First-principles data

At the r2SCAN+rVV10 level, a single Mg adatom on monolayer 1T-ZrS2 (remark: may depend on the cell and k-mesh) shows a nearest S neighbor distance at the minimum-energy binding site of 2.35 Å, a height h at the preferred adsorption site, above the top atom of the clean surface of 1.05 Å, a Bader charge in the ground-state adsorption site of 1.68 e and a Hirshfeld spin moment (absolute value) of the adsorbed atom at its global-minimum adsorption site of 0.01 μB.
According to r2SCAN+rVV10, a single N adatom on monolayer WS2 (remark: the saddle lies beneath the surface) has a nearest-neighbor S distance at the saddle point of the minimum-barrier hop of 1.71 Å, a vertical distance above the clean surface's outermost atom at the saddle of the minimum-barrier hop of -0.85 Å, a Bader charge at the transition state for the most favourable hop of -1.30 e and a magnitude of the Hirshfeld atomic spin population N↑ − N↓ of the adatom at the easiest hop's saddle point of 0.05 μB.